Relaxed structures from a DFT study of the reaction Si-H* + Ni(iPr-amd)2 → Si-Ni(iPr-amd)* + HiPr-amd (ligand exchange on a hydrogen-ended surface; iPr-amd = N,N'-diisopropylacetamidinato) on Si(100)-(2×1), with one H on each dimer atom

They can include metastable forms and reference structures, such as a clean host or a free molecule. Learned potentials proposed many of the starting structures, and made any amorphous part.

A slab (C8H40N2NiSi56, net moment 2 μB), relaxed in r2SCAN+rVV10 with the first 32 atoms held:
107
Lattice="10.8715 0 0 0 10.8715 0 0 0 30" pbc="T T F"
H 0.806 0.806 6.006
H 6.239 0.804 6
H 1.912 1.912 6.006
H 7.35 1.914 6
H 3.524 3.524 6.006
H 8.957 3.522 6
H 4.63 4.63 6.006
H 10.068 4.632 6
H 0.804 6.239 6
H 6.242 6.242 6.006
H 7.348 7.348 6.006
H 1.914 7.35 6
H 3.522 8.957 6
H 8.959 8.959 6.006
H 4.632 10.068 6
H 10.066 10.066 6.006
Si 0 0 6.928
Si 5.436 0 6.928
Si 2.718 2.718 6.928
Si 8.154 2.718 6.928
Si 0 5.436 6.928
Si 5.436 5.436 6.928
Si 2.718 8.154 6.928
Si 8.154 8.154 6.928
Si 4.077 1.359 8.287
Si 9.513 1.359 8.287
Si 1.359 4.077 8.287
Si 6.795 4.077 8.287
Si 4.077 6.795 8.287
Si 9.513 6.795 8.287
Si 1.359 9.513 8.287
Si 6.795 9.513 8.287
Si 8.132 0.02 9.647
Si 5.461 2.694 9.644
Si 10.849 2.743 9.642
Si 8.178 5.409 9.641
Si 2.691 5.461 9.643
Si 0.019 8.136 9.648
Si 5.415 8.177 9.642
Si 2.741 10.848 9.642
Si 1.359 1.361 10.914
Si 4.074 4.077 10.911
Si 6.798 6.792 10.912
Si 9.511 9.514 10.933
Si 6.796 1.357 11.086
Si 9.512 4.075 11.083
Si 1.357 6.798 11.085
Si 4.08 9.514 11.08
Si 10.864 0.019 12.241
Si 2.721 2.716 12.228
Si 5.428 5.441 12.221
Si 8.15 8.146 12.242
Si 8.159 2.713 12.486
Si -0.001 5.434 12.484
Si 2.722 8.158 12.48
Si 5.438 10.866 12.488
Si 4.004 1.437 13.727
Si 1.436 3.997 13.715
Si 6.71 4.152 13.7
Si 4.153 6.722 13.723
Si 9.43 6.854 13.739
Si 6.876 9.435 13.728
Si 1.302 9.612 13.711
Si 9.568 1.273 13.753
Si 2.211 0.521 14.949
Si 0.504 2.219 14.942
Si 4.926 3.238 14.932
Si 3.218 4.933 14.934
Si 7.626 5.929 14.933
Si 5.939 7.649 14.949
Si 10.329 8.721 14.854
Si 8.601 10.39 14.997
H 2.586 0.133 16.344
H 0.173 2.619 16.342
H 5.309 2.883 16.33
H 2.84 5.306 16.332
H 7.991 5.491 16.312
H 5.565 8.018 16.35
H 10.683 8.471 16.335
H 8.568 2.077 16.955
Ni 9.407 9.676 17.02
H 6.495 0.617 17.172
H 9.88 6.347 17.398
C 8.518 2.269 18.03
C 6.484 0.814 18.247
H 7.91 3.163 18.186
H 7.402 6.632 18.167
H 5.846 1.681 18.431
H 9.53 2.464 18.386
C 10.176 6.431 18.446
H 0.301 6.876 18.482
N 8.743 10.771 18.526
C 7.909 1.07 18.74
N 9.161 8.623 18.652
H 6.038 10.819 18.741
H 10.226 5.424 18.864
C 7.781 6.652 19.19
C 9.174 7.283 19.212
C 8.651 9.685 19.282
H 7.814 5.627 19.567
H 7.87 1.29 19.818
H 7.075 7.219 19.8
H 9.514 7.342 20.257
H 6.961 9.637 20.595
C 8.051 9.667 20.654
H 8.379 8.797 21.219
H 8.325 10.569 21.201

A slab (C8H40N2NiSi56), relaxed in r2SCAN+rVV10 with the first 32 atoms held:
107
Lattice="10.8715 0 0 0 10.8715 0 0 0 30" pbc="T T F"
H 0.806 0.806 6.006
H 6.239 0.804 6
H 1.912 1.912 6.006
H 7.35 1.914 6
H 3.524 3.524 6.006
H 8.957 3.522 6
H 4.63 4.63 6.006
H 10.068 4.632 6
H 0.804 6.239 6
H 6.242 6.242 6.006
H 7.348 7.348 6.006
H 1.914 7.35 6
H 3.522 8.957 6
H 8.959 8.959 6.006
H 4.632 10.068 6
H 10.066 10.066 6.006
Si 0 0 6.928
Si 5.436 0 6.928
Si 2.718 2.718 6.928
Si 8.154 2.718 6.928
Si 0 5.436 6.928
Si 5.436 5.436 6.928
Si 2.718 8.154 6.928
Si 8.154 8.154 6.928
Si 4.077 1.359 8.287
Si 9.513 1.359 8.287
Si 1.359 4.077 8.287
Si 6.795 4.077 8.287
Si 4.077 6.795 8.287
Si 9.513 6.795 8.287
Si 1.359 9.513 8.287
Si 6.795 9.513 8.287
Si 5.461 2.693 9.646
Si 10.847 2.741 9.638
Si 8.175 5.414 9.64
Si 2.695 5.461 9.645
Si 0.017 8.136 9.65
Si 5.412 8.177 9.636
Si 2.746 10.847 9.64
Si 8.134 0.02 9.652
Si 1.361 1.359 10.903
Si 4.079 4.079 10.918
Si 6.788 6.795 10.908
Si 9.509 9.51 10.943
Si 6.796 1.357 11.093
Si 9.509 4.075 11.075
Si 1.358 6.799 11.085
Si 4.089 9.515 11.078
Si 0.014 0.008 12.239
Si 2.714 2.718 12.22
Si 5.44 5.436 12.235
Si 8.126 8.151 12.246
Si 8.158 2.722 12.488
Si 10.866 5.43 12.475
Si 2.739 8.154 12.475
Si 5.44 10.866 12.499
Si 9.59 1.284 13.724
Si 3.995 1.44 13.713
Si 1.431 4 13.711
Si 6.717 4.152 13.735
Si 4.158 6.72 13.727
Si 9.406 6.838 13.713
Si 1.333 9.603 13.717
Si 6.868 9.44 13.771
Si 10.313 8.72 14.755
Si 0.503 2.221 14.94
Si 4.909 3.231 14.931
Si 3.213 4.932 14.928
Si 8.692 10.362 14.938
Si 2.213 0.531 14.952
Si 7.633 5.937 14.969
Si 5.932 7.643 14.97
H 8.326 2.061 16.237
H 2.612 0.172 16.347
H 0.145 2.62 16.336
H 5.242 2.855 16.336
H 2.837 5.291 16.328
H 10.326 8.344 16.322
H 8.028 5.556 16.359
H 5.54 8.001 16.367
H 2.054 8.51 16.465
Ni 9.869 9.789 16.783
H 7.185 1.065 17.158
C 7.893 1.896 17.225
H 7.344 2.796 17.505
H 1.291 7.286 17.492
C 2.022 8.098 17.476
H 3.004 7.679 17.701
N 9.643 0.342 18.003
H 9.682 2.432 18.229
N 0.315 9.68 18.242
C 8.961 1.603 18.26
H 2.399 9.965 18.432
C 10.847 0.062 18.517
H 1.535 1.503 18.476
C 1.652 9.161 18.499
C 0.862 1.051 19.211
H 7.564 0.766 19.676
C 8.327 1.546 19.653
H 0.291 1.851 19.676
H 7.861 2.502 19.903
C 1.695 8.562 19.907
H 1.475 0.567 19.968
H 0.986 7.735 19.974
H 2.695 8.187 20.134
H 9.066 1.311 20.42
H 1.421 9.297 20.665

A slab (C8H40N2NiSi56, net moment 2 μB), relaxed in r2SCAN+rVV10 with the first 32 atoms held:
107
Lattice="10.8715 0 0 0 10.8715 0 0 0 30" pbc="T T F"
H 0.806 0.806 6.006
H 6.239 0.804 6
H 1.912 1.912 6.006
H 7.35 1.914 6
H 3.524 3.524 6.006
H 8.957 3.522 6
H 4.63 4.63 6.006
H 10.068 4.632 6
H 0.804 6.239 6
H 6.242 6.242 6.006
H 7.348 7.348 6.006
H 1.914 7.35 6
H 3.522 8.957 6
H 8.959 8.959 6.006
H 4.632 10.068 6
H 10.066 10.066 6.006
Si 0 0 6.928
Si 5.436 0 6.928
Si 2.718 2.718 6.928
Si 8.154 2.718 6.928
Si 0 5.436 6.928
Si 5.436 5.436 6.928
Si 2.718 8.154 6.928
Si 8.154 8.154 6.928
Si 4.077 1.359 8.287
Si 9.513 1.359 8.287
Si 1.359 4.077 8.287
Si 6.795 4.077 8.287
Si 4.077 6.795 8.287
Si 9.513 6.795 8.287
Si 1.359 9.513 8.287
Si 6.795 9.513 8.287
Si 8.133 0.025 9.647
Si 5.461 2.694 9.644
Si 10.85 2.736 9.644
Si 8.177 5.41 9.641
Si 2.694 5.463 9.643
Si 0.019 8.136 9.646
Si 5.41 8.177 9.638
Si 2.744 10.847 9.645
Si 1.359 1.352 10.92
Si 4.079 4.082 10.913
Si 6.786 6.79 10.906
Si 9.513 9.518 10.93
Si 6.797 1.361 11.088
Si 9.511 4.073 11.081
Si 1.359 6.803 11.083
Si 4.087 9.515 11.085
Si 2.717 2.725 12.218
Si 5.437 5.435 12.236
Si 8.125 8.162 12.217
Si 0.001 0.001 12.257
Si 8.16 2.714 12.492
Si 10.867 5.439 12.472
Si 2.727 8.158 12.484
Si 5.447 10.869 12.493
Si 9.566 1.259 13.745
Si 4.001 1.445 13.706
Si 1.43 4.004 13.709
Si 6.72 4.151 13.732
Si 4.154 6.72 13.727
Si 9.401 6.865 13.685
Si 6.888 9.441 13.747
Si 1.308 9.59 13.743
Si 2.215 0.539 14.939
Si 0.497 2.223 14.93
Si 4.917 3.229 14.936
Si 3.214 4.93 14.934
Si 7.639 5.949 14.945
Si 5.937 7.653 14.948
Si 10.329 8.673 14.865
Si 8.605 10.406 15.038
H 2.635 0.219 16.335
H 0.174 2.637 16.331
H 5.267 2.848 16.338
H 2.834 5.299 16.333
H 8.047 5.583 16.336
H 5.562 8.02 16.349
H 10.603 8.194 16.278
H 8.57 2.482 16.545
H 2.263 8.692 16.576
Ni 9.827 10.121 16.914
H 7.373 1.453 17.339
C 8.084 2.268 17.498
C 2.211 8.349 17.611
H 1.469 7.55 17.666
H 7.531 3.156 17.809
H 3.183 7.933 17.88
N 9.819 0.685 18.164
N 0.576 10.081 18.174
H 2.647 10.236 18.502
C 0.18 0.387 18.619
C 9.098 1.88 18.562
C 1.847 9.483 18.557
H 9.807 2.711 18.681
H 1.164 2.253 18.842
C 0.998 1.346 19.429
H 1.964 0.93 19.7
H 7.662 0.837 19.788
C 8.395 1.638 19.901
C 1.764 8.956 19.991
H 0.982 8.196 20.057
H 7.877 2.541 20.23
H 0.474 1.642 20.339
H 2.713 8.504 20.288
H 9.1 1.342 20.68
H 1.523 9.749 20.701
